formula, space group, method, correction by AFQMC to the cohesive energy [eV per atom]
B2 cesium bromide, -, AFQMC on cohesion (against r2SCAN), 0.11
NaSbBr₆, R3̄, AFQMC on cohesion (against r2SCAN), 0.08
LiSiN, P6₃mc, AFQMC on cohesion (against r2SCAN+rVV10), -0.04
Be₃P₂ (beryllium phosphide), P4₂/nmc, AFQMC on cohesion (against r2SCAN), -0.09
As₂O₅ (diarsenic pentoxide), C2/c, AFQMC on cohesion (against r2SCAN), 0.04
MgCN3H3, P63/m, AFQMC on cohesion (against r2SCAN), -0.01
SrAlSiH, P3m1, AFQMC on cohesion (against r2SCAN), -0.04
Ca₄SbPO, I4mm, AFQMC on cohesion (against r2SCAN+rVV10), -0.34
rock-salt silver(I) chloride, Fm3̄m, AFQMC on cohesion (against r2SCAN+rVV10), -0.12
rutile GeO2, P42/mnm, AFQMC on cohesion (against r2SCAN), 0.07
silver copper chloride AgCuCl₂, P3m1, AFQMC on cohesion (against r2SCAN+rVV10), -0.16
lithium barium bromide LiBaBr₃, Cmcm, AFQMC on cohesion (against r2SCAN), 0.08
θ-aluminium oxide, -, AFQMC on cohesion (against r2SCAN), -0.01
strontium tin nitride SrSnN₂, R3̄m, AFQMC on cohesion (against r2SCAN), 0.05